Calculated properties

r²SCAN+rVV10 predicts that the reaction B-O + HBr → B-Br + H-O of one molecule with one B-O bond in Si$_{28}$B$_{6}$P$_{4}$O$_{75}$ glass (a borophosphosilicate with Si, B and P in the atomic proportions 14:3:2) (at one 1.35 Å bond picked for a low product, with the attacked B bonded to 3 O, and the leaving O to 1 B and 1 Si at an angle of 134° to the bond, in the product) (remark: the glass is a bond-switching model; the attacked bond doesn't fully break) has a Bader effective charge of the B being attacked of 2.30 e, an AIM charge on the departing oxygen atom of -1.55 e, a Bader charge on the Br atom of the molecule of -0.62 e and a net atomic charge of the transferred H from Bader analysis of 0.70 e.